Simulation summary

## CuAgAl2S3Te [P1]
DFT (LDA) results
excess enthalpy over a mechanical mixture of C2 Cu2Al2S3Te and C2 Ag2Al2S3Te: 7.346 meV per atom